Calculated properties

optB88-vdW predicts that Si incorporated on the Al sublattice (SiAl) (7-fold site) in Mg$_{3}$Ag$_{2}$Al$_{7}$ (space group No. 166) (site fraction 1/28) (remark: doubtful: it includes the strain energy of another functional's geometry) has a ΔE$_{sub}$ of 0.40 eV.
rMS-RPBEl gives Sn incorporated on the Ga sublattice (SnGa) in Ca$_{5}$GaGe$_{2}$ (space group No. 140) (site fraction 1/4) (remark: doubtful: it includes the strain energy of another functional's geometry) a ΔE$_{sub}$ of -1.16 eV.